Simulation summary

wurtzite-phase Al₀.₆₇Sc₀.₃₃N(0001) layer between two platinum (111) contacts held at the same potential, 8 cation planes thick, ordered alloy with zigzag chains of the rarer cation, fcc Pt strained to fit the film, abrupt single-domain model, with Ga in place of all the outermost cations at its top interface, polarized toward the top interface, planes counted from the interface that the polarization points away from by r2SCAN+rVV10 (remark: not checked against measurements) -> g(EF) for cation layer 7 0.011 per eV per cation, g(EF) for cation layer 8 0.025 per eV per cation